{"compound": "MgCuP", "space_group": "P4/nmm", "method": "MS2", "conduction-band effective mass [m0]": 0.47}
{"compound": "V3ReS6Se2", "space_group": "Imm2", "system": "on the lattice of Ta3ReS6Se2", "method": "HSE06+D3(BJ)", "total magnetic moment per atom [μB/atom]": 0.2}